Simulation summary

PBEsol predicts that a neutral Si-site vacancy in TaTiSi₂ (space group R-3m) (cell size N_atoms = 28) has an average outward relaxation of the first-neighbor shell around the defect of 0.015 Å and a maximum host-atom displacement of 0.044 Å. PBEsol gives a neutral Si-site vacancy (site 3 of 3) in ordered Ni₂Ge₀.₂₅Si₀.₇₅ (space group Pm) (cell size N_atoms = 24) an average outward relaxation of the first-neighbor shell around the defect of -0.037 Å and a maximum host-atom displacement of 0.500 Å. PBE gives a neutral In-site vacancy (next to 4 P) in In₃Ga₂P₃As₂ (space group Cm) (cell size N_atoms = 30) an average outward relaxation of the first-neighbor shell around the defect of -0.221 Å and a maximum host-atom displacement of 0.272 Å. PBE predicts that a neutral Ga-site vacancy (site 3 of 4) in Ga₄Al₂N₅P (space group P3m1) (cell size N_atoms = 36) has an average outward relaxation of the first-neighbor shell around the defect of -0.286 Å and a maximum host-atom displacement of 0.467 Å. PBEsol gives a neutral N-site vacancy (next to 3 Ga and 1 Sc) in ScGaAl₂N₄ (space group P3m1) (cell size N_atoms = 32) an average outward relaxation of the first-neighbor shell around the defect of -0.077 Å and a maximum host-atom displacement of 0.157 Å. r²SCAN predicts that a neutral As-site vacancy (next to 1 Al and 3 B) in BAl₃P₂As₂ (space group P3m1) (cell size N_atoms = 32) has an average outward relaxation of the first-neighbor shell around the defect of 0.758 Å and a maximum host-atom displacement of 1.070 Å. PBEsol gives a neutral Ba-site vacancy (10-fold site) in Ba₃TiMoO₈ (space group R3m) (cell size N_atoms = 26) an average outward relaxation of the first-neighbor shell around the defect of 0.034 Å and a maximum host-atom displacement of 0.151 Å. r2SCAN+D3(BJ) predicts that a neutral S-site vacancy in Mo₂SSe₂Te (space group P3m1) (cell size N_atoms = 24) has an average outward relaxation of the first-neighbor shell around the defect of -0.020 Å and a maximum host-atom displacement of 0.062 Å. PBEsol predicts that a neutral Zr vacancy (next to 6 Ti and 6 Zr) in Zr2Ti3 (space group Cm) (30-atom cell) has an average outward relaxation of the first-neighbor shell around the defect of -0.079 Å and a maximum host-atom displacement of 0.784 Å. PBEsol predicts that a neutral Bi-on-Tl antisite in TlBiSe2 (space group R-3m) (28-atom cell) has an average outward relaxation of the first-neighbor shell around the defect of -0.171 Å and a maximum host-atom displacement of 0.182 Å. PBE gives a neutral Fe-site vacancy in ε-triiron nitride (cell size N_atoms = 24) an average outward relaxation of the first-neighbor shell around the defect of 0.009 Å and a maximum host-atom displacement of 0.104 Å. PBE gives a neutral Si-on-C antisite (site 5 of 5) in 15R-silicon carbide (cell size N_atoms = 40) an average outward relaxation of the first-neighbor shell around the defect of 0.220 Å and a maximum host-atom displacement of 0.319 Å.